formula & space group & functional & calculated band gap after filling with lithium [eV] \\
\hline
uranium trioxide (UO3) & Pm-3m & r²SCAN & 1.57 \\
ZnCoFe4O8 & F-43m & r2SCAN+U & 0.66 \\
diuranium pentoxide (U2O5) & C2/c & r²SCAN & 0.13 \\
β-manganese pyrovanadate & - & r2SCAN+U & 1.14 \\